DFT results

Task: estimate the r²SCAN result for intermetallic ScMg3Cu8 (space group R3m).
Answer: width of the photon-energy range with hyperbolic dispersion 0.00 eV and average interband contribution to Im(ε) in the 800–2500 nm range 42

Task: estimate the r²SCAN result for Cu12Sb4S13 tetrahedrite.
Answer: CIE 1976 lightness 64, CIE a* -2, b* -2 and C*_ab 4

Task: estimate the r²SCAN result for NaTmS2 (space group R-3m).
Answer: bulk modulus 52 GPa

Task: estimate the r²SCAN result for lithium strontium tin oxide (Li2SrSnO4) (space group I-42m).
Answer: m_n* parallel to the (001) plane 0.54 m0 and effective electron mass in the c direction 0.38 m0

Q: What does r2SCAN shifted to the HSE06 gap give for copper chromium zirconium sulfide (CuCrZrS4) (space group Cm)?
A: The n (λ = 589 nm, E at 16° to a) is 3.54, the RI at 589 nm (24° from the c axis) is 3.75 and the refractive index n_b at 589 nm is 3.77.

Q: What does r²SCAN give for intermetallic TiFe3 (space group P4/mmm)?
A: The local magnetic moment on Ti is -0.99 Bohr magnetons.

Q: What does r2SCAN+U give for radium nickel oxide (RaNi4O8) (space group R-3m)?
A: The formation energy per atom is -1.23 eV atom⁻¹.

Task: estimate the r²SCAN result for Zr2Cr3Fe (space group Amm2).
Answer: plasma frequency ω_p 1.89 eV, RMS Fermi velocity 1.58 ×10⁵ m/s, bulk resistivity × electron mean free path 23.8 ×10⁻¹⁶ Ω m², lowest plasma frequency ω_p 1.57 eV, largest principal plasma frequency 2.14 eV and ρλ product along the best axis 19.9 ×10⁻¹⁶ Ω m²